Computed values

When an In atom (with a share of the trapped electrons; neighbours O at 2.18 and 2.19 Å; nearest metal Zn at 3.06 Å; 3.56 Å from the defect) at interstitial H (charge -1; as a hydroxyl; nearest metals Zn at 2.4 Å, In at 2.5 Å, Zn at 2.6 Å, Zn at 3.0 Å and In at 3.0 Å) in amorphous indium gallium zinc oxide with an atomic ratio of In:Ga:Zn = 2:1:2 is calculated with r²SCAN (remark: a learned potential made the glass; it may ionize in a larger cell; metals trap two of the electrons, and in HSE06 such forms are almost never as stable as charge +1; includes a lasting rearrangement of the glass), the ns(defect) − ns(no defect) within the same atom's sphere is 0.31.
When BAs (F-43m) with Ge on 6.25% of the As sites (2.3×10²¹ cm⁻³) (periodic array of neutral dopants, at the undoped r2SCAN lattice, no spin-orbit coupling) is calculated with r²SCAN (remark: the same calculation in HSE06 missed its lab check), the computed change in Eg with doping (host-like valence edge to host-like conduction edge) is -0.093 eV.
We ran r²SCAN on an In atom (bonded to 5 O; 3.38 Å from the defect) at an O vacancy with one H 2.2 Å away (charge -1; as H on metal; the missing O was bonded to 1 In, 1 Ga and 2 Zn; the metals nearest to the vacant site are Zn at 1.4 Å, Ga at 1.5 Å, Zn at 2.0 Å, In at 2.4 Å and Zn at 3.4 Å) in amorphous indium gallium zinc oxide with an atomic ratio of In:Ga:Zn = 4:2:3 (remark: not checked against measurements; a learned potential made the glass; it may ionize in a larger cell; metals trap two of the electrons, and in HSE06 such forms are almost never as stable as charge +1; without the cell's charged background, about 0.2 eV higher per unit of positive charge; with the core hole its sign may differ) and found that its initial-state contribution to the In 1s binding energy shift from the average over In atoms in the defect-free film is -0.10 eV and its In 1s binding energy shift in the initial-state approximation, relative to the same atom without the defect is 0.11 eV.
We ran harmonic transition-state theory on RPBE//rev-vdW-DF2 on the reaction SiH3N(CH3)2* → N(CH3)2* + SiH3* on Ni/Si-terminated NiSi(111) precovered with 8.6 CO per nm² (1.16 nm² cell) (remark: the surface itself rearranges; the layer rearranges into a higher form than its reference, and a lower one may exist; only an estimate, as no saddle converged; may be too fast, as any rise to the separated fragments isn't counted; the reactant is unbound in this method, so this means little) and found that its 200 °C forward rate constant, log10(k/s⁻¹) is -29.7, its 300 °C forward rate constant, log10(k/s⁻¹) is -22.9 and its 400 °C forward rate constant, log10(k/s⁻¹) is -18.1.
We ran ωB97M-V/C-PCM//B3LYP-D4 on the aqueous cleavage of the Si-C bond of Si(OH)3-CH3 (a cluster model of a low-k organosilicate) by OH⁻ (1 further explicit water, etchant at 1 mol/L, associative path) (remark: this method missed its lab check; B3LYP-D4 and ωB97M-V disagree, so the saddle may be misplaced; with so few waters the barrier may be far off) and found that its Gibbs free energy barrier at 25 °C (largest rise from the reactants or any preceding minimum) is 106.6 kJ mol⁻¹ and its log10 of the per-bond transition state theory rate in s⁻¹ at 25 °C in 1 M etchant is -5.9.
We ran r2SCAN+rVV10 on the band of the O-H stretch of hydrogen-bonded OH bonded to Hf and Si (one mode per cell) at the reacting site before the step O-HfCl3* + glycol → O-HfCl2(OCH2CH2OH)* + HCl (earlier: HfCl4 binds at O-H and loses Cl as HCl) on low-cristobalite SiO₂(101) (single-silanol coverage: 4.9 nm⁻²) (1.6 nm² cell) (remark: such values missed their lab check in r2SCAN+rVV10) and found that its wave number (harmonic) is 3537 cm^-1 and its harmonic frequency with H replaced by D is 2576 cm^-1.
We ran HSE on a complex of boron incorporated on the gallium sublattice and a fluorine interstitial defect in alpha-gallium mononitride (charge 0, spin 1/2, about Cs symmetry, nucleus: B with 1 F at 1.38 Å and 3 N at 1.62 to 1.63 Å, part of the defect, 3.38 Å from the atom with the most spin) (remark: in a test radical the isotropic part was over 25% off the all-electron value) and found that its smallest-magnitude principal value of the ¹¹B hyperfine tensor is 5.87 MHz, its boron-11 HFC principal value (second largest in magnitude) is 5.87 MHz, its principal ¹¹B hyperfine coupling constant with the largest absolute value is 13.6 MHz and its core contribution to A_iso(¹¹B) is -1.89 MHz.
We ran r²SCAN on Zn on Ga's site next to interstitial Ga in β-Ga2O3 in C2/m (charge +2, on the Ga site with 4 O at 1.84 to 1.87 Å, atom: O with 3 Ga at 1.87 to 2.18 Å and 1 Zn at 2.00 Å, 2.0 Å from the defect) and found that its O Bader charge q (ground state) is -1.30 e and its change in O Bader charge relative to the perfect crystal is 0.00 e.
We ran harmonic transition-state theory on RPBE//rev-vdW-DF2 on the surface reaction O₂(a) → 2 O(a) on rhodium (211) precovered with 1.7 hfac per square nanometre (1.78 nm² cell, hfac: hexafluoroacetylacetonate) (remark: the layer has a lower arrangement that the search missed; the search may have missed a lower arrangement of the layer) and found that its 200 °C forward rate constant, log10(k/s⁻¹) is 10.8, its 300 °C forward rate constant, log10(k/s⁻¹) is 11.2, its 400 °C forward rate constant, log10(k/s⁻¹) is 11.5 and its log10 of the reverse rate coefficient in s⁻¹ per surface site at 300 °C, for unit coverages of the reacting species is -12.2.
We ran r2SCAN+rVV10 on a free-standing (0001) film of 10 cation layers cut from wurtzite (P63mc) ZnO (2×2 cell, with 2 × (F⁻ added on the positive face and H⁺ added on the negative face) per 36 Å² cell) (remark: not checked against measurements) and found that its polar displacement at the film center normalized to the bulk value (along the bulk polar direction) is 103 %, its size of the in-plane polar shift between the cation and anion sublattices in the middle of the film is 0.001 angstrom and its polar displacement of cations relative to anions at the film center, toward the positive surface is 0.642 angstrom.
When the gas-phase dissociative electron attachment e⁻ + ZrF4(NCMe) → ZrF3(NCMe) + F⁻ (NCMe: acetonitrile) is calculated with ωB97M-V//ωB97X-D3(BJ) (remark: not checked against measurements), the 0 K thermochemical threshold energy is 3.04 eV.
When the etch step (*N)2(*NH)SiH + HF(g) + H2O(g) → (*N)(*NH)SiHF + *NH + H2O(g) (HF breaking the Si-N back bond (to *N), with H2O as the proton's relay) on β-Si3N4(0001) with 6.0 Si-H and 6.0 NH per nm² (1.50 nm² cell) is calculated with HSE06-D3(BJ)//r2SCAN+rVV10 (remark: not checked against measurements; a better way to the gas may need less), the desorption energy of the gas-phase product is 0.28 eV.
We ran r2SCAN+rVV10 on the Ir(111)/Pca2_1-Hf₀.₅Zr₀.₅O₂(111)/Ir(111) junction in short circuit (6 cation planes thick, ordered alloy, fcc Ir strained to fit the film, abrupt single-domain model, polarization counted from cubic fluorite, polarized from bottom to top, with one O vacancy just under cation plane 2 from the bottom (by its place in the cubic fluorite), on a site that is threefold in the bulk, one per 45 Å², neutral cell, planes counted from the interface that the polarization points away from) (remark: not checked against measurements; the defect may be spread over several sites) and found that its DOS(EF) of cation plane 1 is 0.069 per eV per cation, its DOS(EF) of cation plane 2 is 0.0031 per eV per cation, its DOS(EF) of cation plane 3 is 0.00013 per eV per cation, its DOS(EF) of cation plane 4 is 0.00019 per eV per cation, its DOS(EF) of cation plane 5 is 0.0034 per eV per cation and its DOS(EF) of cation plane 6 is 0.064 per eV per cation.
When a Ga atom (bonded to 5 O; 3.55 Å from the defect) at an O vacancy (charge 0; the missing O was bonded to 2 In, 1 Ga and 1 Zn; nearest metals In at 1.9 Å, Ga at 2.2 Å, Zn at 2.4 Å, In at 2.8 Å and Ga at 3.5 Å) in amorphous In-Ga-Zn oxide (In:Ga:Zn = 2:3:1) is calculated with HSE06 on r2SCAN geometries (remark: such values missed their lab check; a learned potential made the glass), the C_Q (e²qQ/h) of ⁷¹Ga is -24.6 MHz.
We ran HSE06 ΔSCF on r2SCAN+rVV10 geometries on an In atom (in CH3In; bonded to C, and to 4 O of the surface) of the adsorbed product of the step O-H* + O-InMe2* → (O)2InMe* + CH4 (earlier: InMe3 binds at O-H and loses Me as CH4) on SnO₂(110) (rutile), hydroxylated, with 4.7 terminal OH/nm² and 4.7 bridging OH/nm² (coverage 0.78 per nm²) (remark: its lab check passed, but had no case like this; its calibration, in a metal, may not carry over; the product may have lower forms) and found that its In 3d5/2 binding energy (referenced to the vacuum level of the adsorbate-free surface, calibrated to one measured line) is 450.39 eV.
We ran ωB97M-V/C-PCM//B3LYP-D4 on the aqueous cleavage of the Si-O bond of Si(OH)2F-OH by acid hydrolysis with H3O⁺ (3 further explicit waters, etchant at 1 mol/L, associative path) (remark: this method missed its lab check; in ωB97M-V/SMD it lies below a neighboring minimum, so is no barrier from that side; probably too high, as the hydronium must stay beside the bond) and found that its Gibbs free energy change at 25 °C from the separated reactants to transition state 1 (Si-O bond-forming step) is 65.7 kJ mol⁻¹, its free energy of the hydrogen-transfer transition state TS2 with respect to the isolated reactants at 25 °C is 65.8 kJ mol⁻¹ and its Gibbs energy ΔG of transition state 3 (hydrogen transfer step) with respect to infinitely separated reactants at 25 °C is 66.6 kJ mol⁻¹.
We ran r2SCAN on HSE06 geometries on a complex of fluorine incorporated on the oxygen sublattice and gallium incorporated on the hafnium sublattice in hafnium zirconate in Pc, No. 7 (polar orthorhombic phase, Hf and Zr in alternate (001) planes, charge -1, spin 1/2, on the O site with 2 Hf and 1 Zr at a mean 2.11 Å, about C1 symmetry, nucleus: Zr with 7 O at 2.01 to 2.30 Å, 3.45 Å from the atom with the most spin) (remark: this charge is never the stable one) and found that its site spin magnetisation (Voronoi-cell integration) is 0.011 electrons.
We ran transition-state theory on PBEsol on a single Co adatom at a B step (with a triangular microfacet) of Pd(111) (remark: the same calculation in r2SCAN+rVV10 missed its lab check on barriers; the adatom is metastable, as it's lower once it enters or rearranges the surface) and found that its hop frequency per pathway along the bottom of the step at 25 °C is 1.4e+07 s⁻¹, its hop frequency per pathway along the bottom of the step at 100 °C is 1.5e+08 s⁻¹, its hop frequency per pathway along the bottom of the step at 250 °C is 2.3e+09 s⁻¹ and its hop frequency per pathway along the bottom of the step at 400 °C is 1.1e+10 s⁻¹.
We ran RPBE//rev-vdW-DF2 on CNH(ads) → CN(ads) + H(ads) on the Pt(111) surface and found that its energy barrier for the surface reaction from the adsorbed initial state is 1.33 eV.
We ran r²SCAN on a Zn atom (neighbours O at 1.96, 2.04, 2.04 and 2.05 Å; nearest metal In at 3.07 Å; 2.5 Å from the defect) at interstitial H (charge +1; as a hydroxyl; nearest metals Zn at 2.5 Å, Zn at 2.5 Å, Zn at 2.6 Å, In at 2.7 Å and In at 3.2 Å) in amorphous indium gallium zinc oxide with an atomic ratio of In:Ga:Zn = 2:1:3 (remark: not checked against measurements; a learned potential made the glass; includes a lasting rearrangement of the glass; without the cell's charged background, about 0.2 eV higher per unit of positive charge; with the core hole its sign may differ) and found that its initial-state contribution to the Zn 1s binding energy shift from the average over Zn atoms in the defect-free film is 0.51 eV and its Zn 1s binding energy shift in the initial-state approximation, relative to the same atom without the defect is 0.49 eV.
When the recoil ejection of TiO from the surface of TiN(100) slab, bare before N was replaced by 2 O at 8.4 per nm² (kick along the outward normal to the group TiO as a whole with ligands that it shared with its neighbours, which has 1 Ti-N, 3 Ti-O and 2 O-Ti bonds to the surface and whose Ti lies 2.55 Å below the highest atom, 0.71 nm² cell at 0 K, one trajectory after a recoil of 12.57 eV) is calculated with r2SCAN molecular dynamics, the kinetic energy of TiO along the surface normal at t = 99.55 fs is 1.20 eV, the kinetic energy of TiO along the surface normal at t = 127.61 fs is 0.97 eV, the kinetic energy of TiO along the surface normal at t = 155.68 fs is 0.84 eV and the kinetic energy of TiO along the surface normal at t = 189.37 fs is 0.75 eV.
We ran transition-state theory on r2SCAN+rVV10 on the reaction Ge-Se + H2 → Ge-H + H-Se of one molecule with one Ge-Se bond in a-GeSe (at one 2.4 Å bond picked as typical, with the attacked Ge bonded to 2 Se and 2 Ge, and the leaving Se to 2 Ge at an angle of 96° to the bond) (remark: not checked against measurements; a learned potential made the glass; no tunnelling or back reaction) and found that its common logarithm of the preexponential factor A in s⁻¹ (T = 900 °C, zero-point contribution included) is 11.9.
When interfacial Zr in the Ir(111)/Ti-TiN(111) coincidence interface (Ti-terminated TiN) (one solute atom per 1.02 nm², matched at 16:13 surface cells, rotated by 13.9°, TiN strained by 0.8% and 0.8%) is calculated with RPBE (remark: not checked against measurements; an idealized interface, with no sites tried inside the TiN), the energy change on moving the solute from a substitutional site in bulk Ir to the most stable segregation site is 0.00 eV.
We ran r²SCAN on a complex of germanium incorporated on the lanthanum sublattice and yttrium incorporated on the lanthanum sublattice in hexagonal lanthanum sesquioxide in P-3m1, No. 164 (charge +1, atom: O with 1 Ge at 1.81 Å, 1 Y at 2.28 Å and 2 La at 2.48 to 2.49 Å, 1.8 Å from the defect) and found that its O Bader charge q (ground state) is -1.40 e and its change in O Bader charge relative to the perfect crystal is -0.03 e.